Calculated properties

When the recoil ejection of F from the surface of initially bare Mo(100), then modified (added F: 15.2 per nm²) (kick along the outward normal to the F atom, which has 2 F-Mo bonds to the surface and is outermost, 0.79 nm² cell at 0 K) is calculated with r2SCAN molecular dynamics (remark: not checked against measurements), the estimated asymptotic outward kinetic energy of F for an initial recoil energy of 4.841 eV is 0.03 eV, the estimated asymptotic outward kinetic energy of F for an initial recoil energy of 5.107 eV is 0.26 eV and the estimated asymptotic outward kinetic energy of F for an initial recoil energy of 6.866 eV is 2.01 eV.
When the recoil ejection of F from the surface of fluorinated rutile GeO2(110), with 5.6 terminal F and 5.6 bridging F per nm² (outermost F atom with 1 F-Ge bond to the surface, recoil along the outward surface normal, 1.07 nm² cell, 0 K) is calculated with r2SCAN molecular dynamics (remark: not checked against measurements), the estimated asymptotic outward kinetic energy of F for an initial recoil energy of 5.418 eV is 0.16 eV and the estimated asymptotic outward kinetic energy of F for an initial recoil energy of 7.229 eV is 2.09 eV.
When the recoil ejection of F from the surface of MgO(100) with 2 F substituted for each O at 0.7 per nm², from the bare surface (fluorine at a depth of 1.86 Å from the slab's highest atom, attached through 5 F–Mg bonds, recoiling perpendicularly outward, 0 K, 1.41 nm² cell) is calculated with r2SCAN molecular dynamics (remark: not checked against measurements), the estimated asymptotic outward kinetic energy of F for an initial recoil energy of 15.3 eV is 0.60 eV.